DFT results

| crystal | system | functional | remark | gas-phase ΔEel part of the activation Gibbs energy at 25 °C [kJ/mol] | ΔΔG‡_solv (continuum model, 25 °C) [kJ/mol] | ZPE contribution to ΔG‡ at 25 °C [kJ/mol] | thermal enthalpy contribution to the Gibbs free energy of activation at 25 °C [kJ/mol] | entropy term (-TΔS) of the free energy barrier at 25 °C [kJ/mol] |
|---|---|---|---|---|---|---|---|---|
| aqueous-phase Hf–O bond scission in the cluster model Hf(OH)3–OAl(OH)2(H2O) of doped or mixed HfO2 by a HF + H3O⁺ etchant | via initial addition of the incoming ligand to the metal, 1 M etchant as a preformed complex, 3 added explicit waters | ωB97M-V/SMD//B3LYP-D4 | this method missed its lab check; the metal has fewer neighbors than in many solids, so may react far more easily than its film; the metal may hold too few waters; ωB97M-V's barriers on metals are below measured ones; forms with a further bridge, which can be much lower, were left out | -27.0 | 56.1 | 11.2 | -5.4 | 11.2 |
| Si-H bond cleavage in Si(SiH3)3-H (Si cluster model) by aqueous HF | no-adduct direct mechanism, +1 explicit H2O, 1 M etchant | ωB97M-V/SMD//B3LYP-D4 | this method missed its lab check | 181.1 | -69.2 | 0.1 | 0.6 | 40.9 |
| the aqueous cleavage of the Si-O bond of Si(OH)3-OB(OH)3⁻ (a cluster model of borosilicate glass) by water (helped by NH3) | 3 further explicit waters, etchant at 1 mol/L, associative path | ωB97M-V/SMD//B3LYP-D4 | this method missed its lab check | -28.2 | 18.9 | 12.3 | -6.5 | 68.1 |
| the aqueous cleavage of the B-O bond of B(OH)F-OSi(OH)3 (a cluster model of borosilicate glass) by F⁻ with NH4⁺ | 3 further explicit waters, etchant at 1 mol/L, its parts already together, associative path | ωB97M-V/SMD//B3LYP-D4 | this method missed its lab check; rough, as its top isn't a saddle | 66.3 | 27.6 | -8.4 | 1.5 | -6.9 |